{"compound": "GaAl3O6", "space_group": "R32", "system": "R32 order with 38% unlike pairs", "method": "PBE", "energy relative to the ordered R3 structure [meV atom⁻¹]": 1.868}